Simulation summary

According to PBE+D3, the (010) surface of Al3AsSb2 (Imm2) (12.7 Å film) has an ionization potential of 4.84 eV.